{"formula": "V2N", "sg": "P-3m1", "xc": "Meep, on r²SCAN", "image contrast of the mask's dense lines [%]": 94.1, "best focus (BF) difference between two pitches on the photomask [nm]": 9.7}
{"formula": "Ca7Ga3N2", "sg": "Cmmm", "xc": "Meep, on r²SCAN", "image contrast of the mask's dense lines [%]": 95.3, "best focus (BF) difference between two pitches on the photomask [nm]": 16.2}